{"compound": "Mn₃MgSSe₃", "space_group": "P3m1, trigonal", "method": "PET-OMat-S (machine-learned potential)", "elastic tensor component C44 [GPa]": 13.43, "polycrystalline Poisson's ratio ν (Hill average)": 0.362, "polycrystalline longitudinal sound velocity [km/s]": 4.353, "transverse acoustic velocity vT in polycrystalline form [km/s]": 2.022, "θD from elastic constants [K]": 230.8}
{"compound": "W2Mo2S5Te3", "space_group": "P3m1", "method": "rev-vdW-DF2", "mean atomic volume [Å³ per atom]": 20}
{"compound": "C₆H₁₆ClIN₂Zn", "space_group": "C2/c, monoclinic", "method": "r2SCAN+D3(BJ)", "a [Å]": 22.76, "length of lattice vector b [Å]": 7.193, "lattice constant c [Å]": 14.90, "crystallographic density Dx [g/cm³]": 2.004, "nearest-neighbor distance averaged over all atoms [Å]": 1.251, "β angle of the conventional unit cell [degrees]": 110.9}
{"compound": "FeSn4", "space_group": "P4/mcc", "system": "+1.5% biaxial strain in the (001) plane", "method": "PBEsol", "remark": "doubtful", "energy relative to the unstrained structure [meV atom⁻¹]": 2.950}